Calculations on IrRh3Cu3 in P63/m with DFT-r2SCAN yield a DOS within ~0.4 eV of E_F of 0.989 states/eV per atom.
Calculations on the (010) Hf3Ti2C2N3 surface in Imm2 (4.5 Å film) with HSE12 (remark: doubtful: it includes the strain energy of another functional's geometry) yield a surface formation energy of 1.76 J/m².
With DFT-HSE06, we obtain for the (010) CuHgSI surface in Pna21 (8.3 Å film) a computed E_g of 2.14 eV.
With MS1, we obtain for a P-for-S substitution (P_S) (next to 2 Hf and 1 Zr) in HfZr2S3Te3 in P1 (1 in 12) a DOS within ~0.4 eV of E_F of 0.165 states/eV per atom.
Calculations on La2Au3Zn4Ga in P-4m2 with DFT-HSE06 yield a DOS within ~0.4 eV of E_F of 0.515 states/eV per atom.
Calculations on a neutral In-site vacancy (V_In) (next to 4 P) in ordered InP0.75As0.25 in P-4m2 (32-atom cell) with DFT (LDA) (remark: doubtful) yield a total magnetization of the cell of 0.003 Bohr magnetons and a maximum local spin moment of 0.000 Bohr magnetons.
Calculations on BaAuSn3 in I4mm with r2SCAN+SOC (remark: doubtful: it includes the strain energy of another functional's geometry) yield a heat of formation of -0.57 eV per atom.
With DFT-r2SCAN, we obtain for Sn2OFBr in Cmme a hole conductivity effective mass (directional harmonic mean) of 1.511 m_e.
Calculations on the (001) Pd6CuAl2 surface in Fmmm (18.2 Å film) with DFT-HSE06 (remark: doubtful: it includes the strain energy of another functional's geometry) yield a surface formation energy of 1.52 J/m².
Calculations on the (11-20) surface of Pt2NiGe4 in R-3m (5.9 Å film) with DFT-HSE06 (remark: doubtful: it includes the strain energy of another functional's geometry) yield a surface formation energy of 1.01 J/m².
Calculations on a neutral O-site vacancy (V_O) (next to 2 Fe) in Ba2FeTaO6 in P4/mmm (30-atom cell) with DFT-PBEsol (remark: not the ground state) yield a DOS within ~0.4 eV of E_F of 0.272 states/eV per atom, a spin polarization near E_F of -66.92 %, a total magnetization of the cell of 11.15 Bohr magnetons and a maximum local spin moment of 3.270 Bohr magnetons.
Calculations on the (110) surface of Cu2SnSSe2 in Cmc21 (11.8 Å film) with HISS yield a computed E_g of 1.29 eV.
Calculations on a neutral Si-site vacancy (V_Si) in ordered Sn0.25Ge0.5Si0.25O2 in P2/m (48-atom cell) with SCAN0 yield a computed E_LUMO − E_HOMO of 3.290 eV, a total magnetization of the cell of 4 Bohr magnetons and a maximum local spin moment of 0.728 Bohr magnetons.
With optB86b-vdW, we obtain for a neutral C interstitial in Ir7Zn in Fm-3m (32-atom cell, Ir-rich) (remark: doubtful: it includes the strain energy of another functional's geometry) a ΔE_f of 1.81 eV.
With DFT-r2SCAN, we obtain for the (001) BaHfSe3 surface in Cmcm (5.2 Å film) a surface formation energy of 0.34 J/m².
With DFT-r2SCAN, we obtain for As substituting for N (next to 3 Ta and 2 Y) in YTa2N4 in Cmcm (1 in 24) a DOS within ~0.4 eV of E_F of 0.164 states/eV per atom.